DFT results

We ran DFT-HSE06 on YMn₂B₂ (I4/mmm) and found that its density of states within about 0.4 eV of the Fermi level is 0.303 states/eV per atom, its spin polarisation near the Fermi level is -12.69 % and its largest spin moment on one atom is 2.696 μB. We ran HISS on a neutral Zn antisite on the Mg site (12-fold site) in SrMg₈Zn₄ (C2/m) (26-atom cell) (remark: doubtful) and found that its density of states within about 0.4 eV of the Fermi level is 0.312 states/eV per atom. When LaZn₃Si (I4mm) is calculated with DFT-HSE06, the density of states within about 0.4 eV of the Fermi level is 0.236 states/eV per atom. We ran BLYP on C-site P (next to 5 Nb) in TiNbCN (P6̄m2) (8.33% P) and found that its density of states within about 0.4 eV of the Fermi level is 0.498 states/eV per atom. We ran DFT (LDA) on Fe4Ir7Ni (P-3m1) and found that its density of states within about 0.4 eV of the Fermi level is 1.385 states/eV per atom, its largest spin moment on one atom is 0.000 μB and its spin polarisation near the Fermi level is 7.60 %. When Hf₃Ge₂ (P4/mbm) is calculated with DFT-r2SCAN, the density of states within about 0.4 eV of the Fermi level is 0.601 states/eV per atom. When a neutral C interstitial in Ru5Pt7 (Cm) (36-atom cell) is calculated with r2SCAN+SOC, the density of states within about 0.4 eV of the Fermi level is 0.967 states/eV per atom. When a neutral Ba vacancy (9-fold site) in Ba₈Pt₅ (Amm2) (26-atom cell) is calculated with MS1, the density of states within about 0.4 eV of the Fermi level is 0.597 states/eV per atom. When O-site Se (site 3 of 4) in Ba₂VO₄ (P2₁/c) (1 in 16) is calculated with DFT-PBEsol, the density of states within about 0.4 eV of the Fermi level is 0.379 states/eV per atom, the spin polarisation near the Fermi level is 83.81 %, the net spin moment of the cell is 4 μB and the largest spin moment on one atom is 0.888 μB. We ran WC on La-site Ba (next to 1 Bi, 3 Sb and 2 Te) in La₆BiSb₃Te₂ (P1̄) (1 in 18) and found that its density of states within about 0.4 eV of the Fermi level is 0.368 states/eV per atom. When La₅Si₂Te (Fmmm) is calculated with DFT (LDA), the density of states within about 0.4 eV of the Fermi level is 1.159 states/eV per atom. When a neutral Al vacancy in Y₆Al₂N (Fm3̄m) (36-atom cell) is calculated with DFT-HSE06, the density of states within about 0.4 eV of the Fermi level is 0.700 states/eV per atom. We ran HSEsol on Co-site Ir in Sc₃CoAl₅ (Amm2) (1 in 4) and found that its density of states within about 0.4 eV of the Fermi level is 0.355 states/eV per atom. When Mg₄Rh₂Ag₃ (P3̄m1) is calculated with DFT-r2SCAN, the density of states within about 0.4 eV of the Fermi level is 0.292 states/eV per atom. We ran DFT-r2SCAN on a neutral Au antisite on the Rh site (11-fold site) in Ti₃Rh₄Au (R3̄m) (32-atom cell) and found that its density of states within about 0.4 eV of the Fermi level is 0.735 states/eV per atom. When O-site N (site 1 of 2) in titanium(III) oxide (Immm) (1 in 27) is calculated with DFT-r2SCAN, the density of states within about 0.4 eV of the Fermi level is 0.501 states/eV per atom. When Sc₄O (Pm3̄m) is calculated with TM, the density of states within about 0.4 eV of the Fermi level is 1.428 states/eV per atom. When Zr₄RuAlC₂ (P6̄m2) is calculated with DFT-r2SCAN, the density of states within about 0.4 eV of the Fermi level is 0.520 states/eV per atom. We ran DFT-PBEsol on a neutral Ti-on-Nb antisite (next to 1 C and 5 N) in Ti3Nb2CN4 (I4mm) (50-atom cell) and found that its density of states within about 0.4 eV of the Fermi level is 0.398 states/eV per atom. We ran HSEsol on CaIrIn₄ (Pmma) and found that its density of states within about 0.4 eV of the Fermi level is 0.213 states/eV per atom. We ran HSEsol on Se-site Cl (site 4 of 4) in Pt₃TeSSe₄ (P3m1) (1 in 16) and found that its density of states within about 0.4 eV of the Fermi level is 0.202 states/eV per atom. When W substituting for Pt (next to 3 Pt and 3 Te) in Pt2Te3 (C2/m) (1 in 12) is calculated with DFT-HSE06, the density of states within about 0.4 eV of the Fermi level is 0.251 states/eV per atom. When a neutral Ti antisite on the Pt site (site 2 of 4) in Ti₂Pt₉Ge (P4/mmm) (24-atom cell) is calculated with DFT-PBEsol, the density of states within about 0.4 eV of the Fermi level is 0.639 states/eV per atom. When indium bismuthide (P6̄m2) is calculated with SCAN+rVV10 (remark: doubtful: the cells may differ in a second way, such as a distortion that only some of them made, so their differences needn't come from the stated change), the density of states within about 0.4 eV of the Fermi level is 0.517 states/eV per atom. When ordered Sn₀.₆Ge₀.₄ (Cm) is calculated with DFT (LDA), the density of states within about 0.4 eV of the Fermi level is 0.123 states/eV per atom. We ran DFT-HSE06 on Sc-site Lu in ScRh₄ (C2/m) (1 in 6) and found that its density of states within about 0.4 eV of the Fermi level is 0.659 states/eV per atom. We ran DFT-PBEsol on Ti-site Nb (next to 8 Pt, 2 Ta and 2 Ti) in Ti₂TaPt₃ (Imma) (1 in 12) and found that its density of states within about 0.4 eV of the Fermi level is 0.798 states/eV per atom. When Zn₄RuO₆ (R3̄c) is calculated with v2-sregTM (remark: doubtful), the density of states within about 0.4 eV of the Fermi level is 0.289 states/eV per atom. We ran DFT-PBEsol on a neutral N interstitial in Nb3Mo3SnGe (R3) (32-atom cell) and found that its density of states within about 0.4 eV of the Fermi level is 0.464 states/eV per atom. When a neutral Ga vacancy (site 1 of 3) in Ba2ZnIn3Ga4 (P-4m2) (30-atom cell) is calculated with DFT-PBEsol, the density of states within about 0.4 eV of the Fermi level is 0.364 states/eV per atom. We ran DFT-r2SCAN on La₂PdCu₃Sn₄ (C222) and found that its density of states within about 0.4 eV of the Fermi level is 0.421 states/eV per atom. We ran MS-B86bl on La₉AlSn₂ (P4/mmm) and found that its density of states within about 0.4 eV of the Fermi level is 1.163 states/eV per atom.